Computed values

When an O atom (bonded to 2 In and 1 Ga; 2.74 Å from the defect) at interstitial H (charge +1; as a hydroxyl; nearest metals In at 2.5 Å, Ga at 2.5 Å, Zn at 2.5 Å, In at 2.5 Å and In at 3.0 Å) in InGaZnO₄ with an amorphous structure is calculated with HSE06 on r2SCAN geometries (remark: such values missed their lab check; a learned potential made the glass; the sign means little, as η is near 1), the quadrupole coupling C_Q of ¹⁷O is 3.94 MHz.